Simulation summary

When PrAlSi (I41md) is calculated with r2SCAN meta-GGA, the visible light transmittance of a film 10 nm thick is 25 %, the localized surface plasmon resonance quality factor −ε$_1$/ε$_2$ at 633 nm is 0.00, the reflectance (633 nm) is 54 % and the polarised reflectance contrast ΔR at 633 nm is 3 points.